second intermediate (INT2) in Si-N bond cleavage by HF₂⁻(aq) in silicon nitride represented by the cluster Si(NH₂)₂(OH)-N(SiH₃)₂, 3 further explicit waters, etchant at 1 mol/L, associative path; at this point: adduct; B3LYP-D4/C-PCM; internuclear distance of the scissile Si–N bond to the leaving group: 1.778 Å; d(Si–F) of the new bond: 1.725 Å; angle between the newly bound group and the leaving group at the reaction center: 95 deg
the third intermediate in the aqueous cleavage of the Si-N bond of Si(NH2)(OH)2-NHSiH3 (a cluster model of silicon nitride) by HF, 3 further explicit waters, etchant at 1 mol/L, associative path; at this point: adduct; B3LYP-D4/C-PCM; internuclear distance of the scissile Si–N bond to the leaving group: 2.041 Å; d(Si–F) of the new bond: 1.650 Å; angle between the newly bound group and the leaving group at the reaction center: 85 deg
fourth intermediate in the aqueous cleavage of the Si-N bond of Si(NH2)2F-NHSiH3 (a cluster model of silicon nitride) by H3PO4, 6 further explicit waters, etchant at 1 mol/L, associative path; at this point: adduct; B3LYP-D4/C-PCM; internuclear distance of the scissile Si–N bond to the leaving group: 1.940 Å
fourth transition state in the aqueous cleavage of the Si-N bond of Si(NH2)(OH)2-NHSiH3 (a cluster model of silicon nitride) by water (helped by H3PO4), 3 further explicit waters, etchant at 1 mol/L, associative path; at this point: Si-N breaks; B3LYP-D4/C-PCM; internuclear distance of the scissile Si–N bond to the leaving group: 2.656 Å; absolute value of the imaginary frequency: 33 cm^-1
TS3 of the aqueous Si(NH₂)(OH)₂-NHSiH₃ + H2O reaction assisted by H₃PO₄ (Si–N cleavage, cluster model of SiN_x), 3 further explicit waters, etchant at 1 mol/L, associative path; at this point: H transfer; B3LYP-D4/C-PCM; internuclear distance of the scissile Si–N bond to the leaving group: 1.804 Å; absolute value of the imaginary frequency: 886 cm^-1
fourth intermediate in the aqueous cleavage of the Si-N bond of SiF3-NHSiH3 (a cluster model of silicon nitride) by water (helped by NH3), 3 further explicit waters, etchant at 1 mol/L, associative path; at this point: adduct; B3LYP-D4/C-PCM; internuclear distance of the scissile Si–N bond to the leaving group: 2.078 Å; d(Si–O) of the new bond: 1.591 Å; angle between the newly bound group and the leaving group at the reaction center: 91 deg
first transition state for cleavage of the Si-N bond in the silicon nitride cluster model Si(NH₂)₃-NHSiH₃ by aqueous NH₂O⁻, 3 further explicit waters, etchant at 1 mol/L, associative path; at this point: Si-O forms; B3LYP-D4/C-PCM; internuclear distance of the scissile Si–N bond to the leaving group: 1.740 Å; absolute value of the imaginary frequency: 72 cm^-1; forming Si–O bond distance: 2.599 Å; ∠(incoming group···central atom–leaving group): 76 deg
second transition state in the aqueous cleavage of the Si-N bond of Si(OSiH3)3-NHSiH3 (a cluster model of silicon oxynitride) by HF2⁻, 3 further explicit waters, etchant at 1 mol/L, associative path; at this point: H transfer; B3LYP-D4/C-PCM; internuclear distance of the scissile Si–N bond to the leaving group: 1.809 Å; absolute value of the imaginary frequency: 428 cm^-1